First-principles data

Within CCSD(T)//ωB97X-D3(BJ), gaseous GeH2(tBu) (name: (tert-butyl)dihydridogermanium) (remark: not checked against measurements) is found to have a VIE of 7.82 eV, an adiabatic ionisation energy of 7.03 eV, a vertical first electron affinity of 0.97 eV, an adiabatic electron affinity EA_ad of 1.60 eV and a VDE of the anion of 2.10 eV. gaseous CF3O (name: trifluoromethoxy radical) was studied in ωB97M-V//ωB97X-D3(BJ) (remark: not checked against measurements), where its VIE equals 13.72 eV, its vertical first electron affinity equals 3.48 eV and its VDE of the anion equals 5.43 eV. gaseous Mo(iPrCp)H2 (name: dihydrido(isopropylcyclopentadienyl)molybdenum) was studied in ωB97M-V//ωB97X-D3(BJ) (remark: not checked against measurements), where its VIE equals 7.57 eV, its AIE (cation rearranges) equals 6.33 eV and its vertical first electron affinity equals 0.72 eV. gaseous ScFCl2 (name: dichlorofluoroscandium) was studied in ωB97M-V//ωB97X-D3(BJ) (remark: not checked against measurements), where its VIE equals 11.83 eV, its adiabatic ionisation energy equals 10.90 eV, its vertical first electron affinity equals 1.32 eV, its adiabatic electron affinity EA_ad equals 1.60 eV and its VDE of the anion equals 1.86 eV. gaseous SiF3(NEtMe) (name: (ethylmethylamino)trifluorosilane) was studied in r2SCAN-D4//ωB97X-D3(BJ) (remark: not checked against measurements), where its VIE equals 9.09 eV and its adiabatic ionisation energy equals 8.51 eV. gaseous tBuNHNH2 (name: tert-butylhydrazine) was studied in PBE0-D3(BJ)//ωB97X-D3(BJ), where its VIE equals 8.75 eV and its adiabatic ionisation energy equals 7.02 eV. gaseous IrCp(SMe2) (name: (cyclopentadienyl)(dimethyl sulfide)iridium) was studied in B2GP-PLYP-D3(BJ)//ωB97X-D3(BJ) (remark: not checked against measurements; a ground state's spin is unsure), where its VIE equals 6.22 eV, its adiabatic ionisation energy equals 5.95 eV, its vertical first electron affinity equals 0.06 eV and its adiabatic electron affinity EA_ad equals 0.71 eV. Within ωB97M-V//ωB97X-D3(BJ), gaseous La(iPr-fmd)2 (name: bis(N,N'-diisopropylformamidinato)lanthanum) (remark: not checked against measurements) is found to have a VIE of 4.10 eV, an adiabatic ionisation energy of 3.91 eV, an adiabatic electron affinity EA_ad of 0.18 eV and a VDE of the anion of 0.27 eV. gaseous ScH2 (name: scandium dihydride) was studied in CCSD(T)//ωB97X-D3(BJ) (remark: not checked against measurements), where its VIE equals 6.83 eV, its vertical first electron affinity equals 0.80 eV, its adiabatic electron affinity EA_ad equals 0.84 eV and its VDE of the anion equals 0.92 eV. Within r2SCAN-D4//ωB97X-D3(BJ), gaseous SeO2 (name: selenium dioxide) (remark: this method's mean absolute error is over its lab check's limit) is found to have a VIE of 11.63 eV and an adiabatic electron affinity EA_ad of 1.93 eV. Within r2SCAN-D4//ωB97X-D3(BJ), gaseous Co(CO)(NO)(N2) (name: carbonyl(dinitrogen)(nitrosyl)cobalt) (remark: not a one-electron transition, so may not be a spectrum's first strong band) is found to have a VIE of 7.88 eV. Within r2SCAN-D4//ωB97X-D3(BJ), gaseous InMe2(OtBu) (name: (tert-butoxo)dimethylindium) (remark: not checked against measurements; an electronic state is unsure) is found to have a VIE of 8.42 eV.